Within r2SCAN, interstitial nitrogen in hexagonal C1 W1 (P-6m2, #187) (N on the C site with the host atom pushed off it, p(NH3) = p(H2) = 1 bar, assuming no compound formation) (remark: not checked against measurements) is found to have a log10 of the solubility in N atoms per host atom (100 °C) of -61.1, a log10 of the solubility in N atoms per host atom (400 °C) of -33.5 and a log10 of the solubility in N atoms per host atom (800 °C) of -20.6.